formula, symmetry, system, theory, remark, result
Zr(C2H5)Cl3(ads) → ZrCl3(ads) + C2H5(ads) on Al-terminated ZrAl3-type ZrAl3(110), -, -, optB88-vdW//rev-vdW-DF2, this method puts whole depositions too far uphill, reaction energy (each species adsorbed separately) 0.41 eV
IrO2 (iridium oxide), "P42/mnm, No. 136", "Cl hopping between interstitial positions, kick-out configuration with Cl in place of O at the energy minimum, transport along the fastest axis [001], HCl/H2 atmosphere with 1 bar of each gas, hypothetical dilute solution with no compound forming", r2SCAN+rVV10 + harmonic transition-state theory on rescaled r2SCAN geometries and vibrations, "not checked against measurements; one saddle of the network is mostly a move of host atoms, with an assumed prefactor; an unconverged hop may be higher; a lower path may have been missed; reaching this path from the most stable site may cost more", log10 of the permeability in atoms/(m s) (100 °C) -84.0; log10 of the permeability in atoms/(m s) (400 °C) -39.0; log10 of the permeability in atoms/(m s) (800 °C) -18.1